DFT results

According to r2SCAN ΔSCF on HSE06 geometries, an O atom (bonded to 3 Al at 1.71 to 1.87 Å; 1.8 Å from the defect's centre; 1.5 Å into the amorphous Al2O3 from the interface) at an O vacancy with added 2 H (charge 0; 2.2 Å into the amorphous Al2O3 from the interface) in a stack of amorphous Al2O3/amorphous SiO2 heterostructure (remark: atoms' shifts narrowly missed their lab check; one small model of the interface) has an O 1s chemical shift from the average binding energy in the bulk-like region of the amorphous Al2O3 in the absence of the defect of -0.21 eV.

At the hybrid DFT (HSE06) level, Cu replacing Ga in cubic Ga7AlAs8 (No. 216) (atomically ordered alloy, substitution at the 4a Wyckoff site, 4 neighbouring As atoms, average site–As distance 2.46 Å, atoms exchanged with the pure elements) (remark: not checked against measurements) shows a ΔH_f (E_F = E_VBM + E_g/2) of 1.71 eV, a most stable charge state with the Fermi level at midgap of -2 e, a formation energy in the 0 charge state with the Fermi level at the valence band maximum of 2.30 eV, a formation energy in the -1 charge state with the Fermi level at the valence band maximum of 2.50 eV and a formation energy in the -2 charge state with the Fermi level at the valence band maximum of 3.19 eV.

At the r2SCAN on HSE06 geometries level, Cd replacing Si in 4H-carborundum (4H polytype, charge -1, spin 1/2, on the hexagonal site of Si, about C1 symmetry, nucleus: Cd with 4 C at 2.13 to 2.22 Å, part of the defect, 2.22 Å from the atom with the most spin) shows a local spin population from Voronoi analysis of 0.076 electrons.

At the RPBE//rev-vdW-DF2 level, the H-transfer step from adsorbed CH3CH2CH3 to the Rh(100) surface, CH3CH2CH3* → CH3CH2CH2* + H* (remark: not checked against measurements) shows a Δ_rE for separately adsorbed species of 0.25 eV.

According to transition-state theory on PBEsol with r2SCAN+rVV10's prefactor, a single Sb adatom at a close-packed step of Ag(100) (remark: the same calculation in r2SCAN+rVV10 missed its lab check on barriers) has an adatom jump rate per path on the terrace at 25 °C of 0.037 s⁻¹, an adatom jump rate per path on the terrace at 100 °C of 22 s⁻¹, an adatom jump rate per path on the terrace at 250 °C of 31000 s⁻¹ and an adatom jump rate per path on the terrace at 400 °C of 1.8e+06 s⁻¹.

At the harmonic transition-state theory on RPBE//rev-vdW-DF2 level, the reaction AlH2(EtCp)* → AlH2* + (EtCp)* on Al-terminated NiAl(100) (remark: an adsorbate's ring lies on the surface, and has nearly left its metal; the barrier may be far too high, as the top wasn't joined to the reactant; no saddle, as the path falls straight to the products) shows a log10 k_f(200 °C) in s⁻¹ of 11.3, a log10 k_f(300 °C) in s⁻¹ of 11.8 and a log10 k_f(400 °C) in s⁻¹ of 12.2.

At the HSE06 on r2SCAN geometries level, an O atom (bonded to 1 Ga and 2 Zn at 1.81 to 2.02 Å) in amorphous Ga-Zn oxide (Ga:Zn = 2:1) (defect-free, quenched sample 4) (remark: such values missed their lab check; a learned potential made the glass) shows a ¹⁷O quadrupole coupling constant (C_Q) of 5.42 MHz.

According to optB88-vdW//rev-vdW-DF2, HCOOH(a) → HCOO(a) + H(a) on the Ru(0001) surface with a preadsorbed oxygen density of 5.9 atoms/nm² (1.02 nm² surface supercell) (remark: the same calculation in rev-vdW-DF2 missed its lab check on clean surfaces' barriers; any barrier to entering the layer is left out) has a TS energy vs. gas-phase reactant of -0.47 eV.